Within r2SCAN+rVV10 in VASP, atomic O adsorbed on bare TiC(100) (coverage 0.82 per nm²) (remark: this method missed its lab check) is found to have an adsorption energy, defined as E(adsorbate/surface) − E(surface) − E(free adsorbate) of -5.33 eV and a binding energy relative to ½ O₂ (negative = more stable than ½ O₂) of -2.52 eV.

Within optB88-vdW//rev-vdW-DF2, SiF₃CH₃ on MnP-type RhSi(011), Si-terminated, in the b < a < c axis setting (remark: the same calculation in rev-vdW-DF2 missed its lab check) is found to have an energy of adsorption (negative = exothermic) of -0.41 eV and a formation energy ΔEf with respect to gaseous CH₄, SiH₄, HF and H₂ of -4.44 eV.

Within optB88-vdW//rev-vdW-DF2, Ru(tmm)(CO)3 adsorbed on Ru(0001) precovered with 7.5 H per nm² (1.59 nm² cell, tmm: trimethylenemethane) (remark: the same calculation in rev-vdW-DF2 missed its lab check on clean surfaces; an adsorbed state may be short-lived) is found to have an energy of adsorption (negative = exothermic) of -2.93 eV and an E_ads − E_ads(clean surface), positive if weaker of 0.28 eV.

SiF₄ adspecies on the Si termination of Mo₃Si(110) was studied in rev-vdW-DF2 (remark: this method missed its lab check), where its energy of adsorption (negative = exothermic) equals -0.21 eV and its ΔE_form with HF, SiH₄ and H₂ gases as the energy reference equals -5.36 eV.

H2 adsorbed on Si-terminated tetragonal MoSi2(112) was studied in optB88-vdW//rev-vdW-DF2 (remark: the same calculation in rev-vdW-DF2 missed its lab check), where its energy of adsorption (negative = exothermic) equals -0.08 eV.

Within r2SCAN+rVV10, Zr(OEt)4 adsorbed on bare Cu(111) (coverage 0.67 per nm², intact) (remark: this method missed its lab check; counts from the monomer, though the vapour can be largely dimers) is found to have an adsorption energy, defined as E(adsorbate/surface) − E(surface) − E(free adsorbate) of -1.85 eV.

ethylenediamine adsorbed on α-cristobalite SiO2(101) with 4.9 single silanols per nm² (adsorbed without dissociation, 0.61/nm²) was studied in RPBE-D3//r2SCAN+rVV10 (remark: the same calculation in r2SCAN+rVV10 missed its lab check), where its adsorption energy, defined as E(adsorbate/surface) − E(surface) − E(free adsorbate) equals -1.06 eV.

MeSH adsorbed on bare NiSi(010), in the setting Pnma, whose b is the shortest axis (adsorbed without dissociation, 0.89/nm²) was studied in rev-vdW-DF2 (remark: not checked against measurements; may include a relaxation of the slab itself; the thin slab distorts; the surface is metastable, as it has a lower form; at best metastable, as a reacted form is lower in r2SCAN+rVV10), where its adsorption energy, defined as E(adsorbate/surface) − E(surface) − E(free adsorbate) equals -0.95 eV.

MoO₂Cl₂ adsorbed on Zn-precovered Mo(110) with 14.3 Zn atoms per nm² (surface cell area 1.12 nm²) was studied in r2SCAN+rVV10//rev-vdW-DF2 (remark: the same calculation in rev-vdW-DF2 missed its lab check on clean surfaces), where its energy of adsorption (negative = exothermic) equals -1.79 eV.

HBr on the fully Si–OH terminated 4H-SiC(0001) surface (adsorbed without dissociation, 1.02/nm²) was studied in r2SCAN+rVV10 (remark: not checked against measurements; an idealized termination), where its adsorption energy, defined as E(adsorbate/surface) − E(surface) − E(free adsorbate) equals -0.31 eV.

WF₆ adsorbed on a bare CoSi₂(111) slab with a Si-Co-Si surface trilayer (adsorbed without dissociation, 0.91/nm²) was studied in r2SCAN+rVV10 (remark: not checked against measurements; at best metastable, as a reacted form is lower in r2SCAN+rVV10), where its adsorption energy, defined as E(adsorbate/surface) − E(surface) − E(free adsorbate) equals -0.30 eV.

Within rev-vdW-DF2, H₂O on clean Ta-terminated θ-TaN(0001) (adsorbed without dissociation, 1.12/nm²) (remark: the same calculation in r2SCAN+rVV10 missed its lab check; the surface is metastable, as it has a lower form; at best metastable, as a reacted form is lower in r2SCAN+rVV10) is found to have an adsorption energy, defined as E(adsorbate/surface) − E(surface) − E(free adsorbate) of -0.80 eV.

NF3 adsorbed on β-Si3N4(0001) with 6.0 OH and 6.0 NH per nm² (coverage 0.67 per nm², intact) was studied in HSE06-D3//r2SCAN+rVV10 (remark: not checked against measurements; the surface is metastable, as it has a lower form), where its adsorption energy, defined as E(adsorbate/surface) − E(surface) − E(free adsorbate) equals -0.17 eV.

Within optB88-vdW//rev-vdW-DF2, CH₃CHCH₂ on Ni-terminated δ-Ni₂Si(100), axes b < a < c (remark: the same calculation in rev-vdW-DF2 missed its lab check) is found to have an energy of adsorption (negative = exothermic) of -1.37 eV and a formation energy w.r.t. CH₄(g) + H₂(g) of 1.43 eV.

C5Me5H adsorbed on hydroxylated α-Al2O3(0001), with 15.3 bridging OH per nm² (adsorbed without dissociation, 0.73/nm²) was studied in rev-vdW-DF2//r2SCAN+rVV10 (remark: not checked against measurements), where its adsorption energy, defined as E(adsorbate/surface) − E(surface) − E(free adsorbate) equals -0.89 eV.

Within r2SCAN+rVV10, InMe3 adsorbed on Si(111), with one H on each top Si atom (coverage 0.87 per nm², intact) (remark: not checked against measurements) is found to have an adsorption energy, defined as E(adsorbate/surface) − E(surface) − E(free adsorbate) of -0.40 eV.

Al(CH₃)F₂ adspecies on the Al termination of Al₃Ti(110) was studied in r2SCAN+rVV10//rev-vdW-DF2 (remark: the same calculation in rev-vdW-DF2 missed its lab check), where its energy of adsorption (negative = exothermic) equals -2.11 eV and its formation energy relative to Al(s), CH₄(g), HF(g) and H₂(g) equals -4.13 eV.

AlCl2I adsorbed on Al-terminated θ-CuAl2(001) was studied in rev-vdW-DF2 (remark: this method missed its lab check), where its energy of adsorption (negative = exothermic) equals -1.99 eV and its formation energy relative to Al(s), HCl(g), HI(g) and H₂(g) equals -4.89 eV.

atomic bromine adsorbate on unpassivated NiAl(110) (adsorbate density 1.08 nm^-2) was studied in rev-vdW-DF2 (remark: the same calculation in r2SCAN+rVV10 missed its lab check), where its adsorption energy, defined as E(adsorbate/surface) − E(surface) − E(free adsorbate) equals -2.97 eV and its binding energy relative to ½ Br₂ (negative = more stable than ½ Br₂) equals -1.73 eV.

Within r2SCAN+rVV10//rev-vdW-DF2, SiCl₄(ads) on W(110) (remark: the same calculation in rev-vdW-DF2 missed its lab check) is found to have an energy of adsorption (negative = exothermic) of -0.74 eV and a ΔE_form with HCl, SiH₄ and H₂ gases as the energy reference of -4.06 eV.

aniline adsorbed on bare TiN(100) (adsorbed without dissociation, 0.86/nm²) was studied in rev-vdW-DF2 (remark: the same calculation in r2SCAN+rVV10 missed its lab check), where its adsorption energy, defined as E(adsorbate/surface) − E(surface) − E(free adsorbate) equals -1.16 eV.

GaMe3 adsorbed on hydroxylated bixbyite Y2O3(111), with 3.1 bridging OH per nm² (adsorbed without dissociation, 0.52/nm²) was studied in rev-vdW-DF2//r2SCAN+rVV10 (remark: not checked against measurements), where its adsorption energy, defined as E(adsorbate/surface) − E(surface) − E(free adsorbate) equals -1.63 eV.

Within rev-vdW-DF2//r2SCAN+rVV10, AlHMe2 adsorbed on Si0.5Ge0.5(100)-(2×1), with one H on each dimer atom (coverage 0.82 per nm², intact) (remark: not checked against measurements; one random arrangement of the alloy; counts from the monomer, though the vapour can be largely dimers) is found to have an adsorption energy, defined as E(adsorbate/surface) − E(surface) − E(free adsorbate) of -0.65 eV.

H₂(ads) on Ni(111) was studied in rev-vdW-DF2 (remark: this method missed its lab check), where its energy of adsorption (negative = exothermic) equals -0.26 eV.

Within ωB97M-V//r2SCAN+rVV10, COS on an unpassivated Ge(100) wafer surface, p(2×2) with buckled dimers (adsorbed without dissociation, 0.78/nm²) (remark: the same calculation in r2SCAN+rVV10 missed its lab check) is found to have an adsorption energy, defined as E(adsorbate/surface) − E(surface) − E(free adsorbate) of -1.09 eV.

Within RPBE, atomic fluorine adsorbate on unpassivated RuO₂(110) (adsorbate density 0.85 nm^-2) (remark: the same calculation in r2SCAN+rVV10 missed its lab check; the slab's magnetism is unchecked) is found to have an adsorption energy, defined as E(adsorbate/surface) − E(surface) − E(free adsorbate) of -3.64 eV and a binding energy relative to ½ F₂ (negative = more stable than ½ F₂) of -2.66 eV.

NH3 adsorbed on GaN(0001), with three F for every four top Ga atoms (coverage 0.95 per nm², intact) was studied in r2SCAN+rVV10 (remark: not checked against measurements; the slab has an unscreened polarization field; a bond of the surface opens), where its adsorption energy, defined as E(adsorbate/surface) − E(surface) − E(free adsorbate) equals -2.56 eV.

Al(C2H5)2(acac) adsorbed on Al/Sc-terminated Al3Sc(111) (acac: acetylacetonate) was studied in r2SCAN+rVV10//rev-vdW-DF2 (remark: the same calculation in rev-vdW-DF2 missed its lab check), where its energy of adsorption (negative = exothermic) equals -1.57 eV and its formation energy relative to Al(s), CH₄(g), H₂O(g) and H₂(g) equals 5.57 eV.

Within ωB97M-V//r2SCAN+rVV10, MeCHO adsorbed on amorphous HfO2 with 6.7 OH per nm² (adsorbed without dissociation, 0.84/nm²) (remark: not checked against measurements; one small patch, and a learned potential made the glass; a bond of the surface opens) is found to have an adsorption energy, defined as E(adsorbate/surface) − E(surface) − E(free adsorbate) of -1.16 eV.

C₆H₆(ads) on Co(0001) was studied in rev-vdW-DF2 (remark: this method missed its lab check), where its energy of adsorption (negative = exothermic) equals -1.63 eV and its formation energy w.r.t. CH₄(g) + H₂(g) equals 4.73 eV.

atomic H adsorbed on bare C54-TiSi2(001) (coverage 0.64 per nm²) was studied in optB88-vdW (remark: not checked against measurements; the thin slab distorts; the surface is metastable, as it has a lower form), where its adsorption energy, defined as E(adsorbate/surface) − E(surface) − E(free adsorbate) equals -2.63 eV and its binding energy relative to ½ H₂ (negative = more stable than ½ H₂) equals -0.21 eV.

Al(acac)(CH3)2 adsorbed on Al/Rh-terminated RhAl(110) (acac: acetylacetonate) was studied in rev-vdW-DF2 (remark: this method missed its lab check), where its energy of adsorption (negative = exothermic) equals -1.53 eV and its formation energy relative to Al(s), CH₄(g), H₂O(g) and H₂(g) equals 3.14 eV.